DFT results

compound	system	functional	remark	smallest bond length d(Ru–Al) [Å]	longest Ru–Al bond length [Å]	shortest Ru–Ru bond length [Å]	d_max(Ru–Ru) [Å]	Ru–C(ads) bond length [Å]	Ru–Ru bond distance to the adsorbed species [Å]
bare RuAl (110) substrate	surface Ru atom (bonded to 6 Al and 4 Ru, and to C and Ru of the adsorbate; 0.1 Å above the adsorbate-free surface's top heavy atom) beside reacted RuCp2 (split into C10H9Ru (on Al and Ru) and H (on Ru)), at a coverage of 1.00/nm²	r²SCAN+rVV10	other products may be lower	2.54	2.65	2.99	3.06	2.38	3.03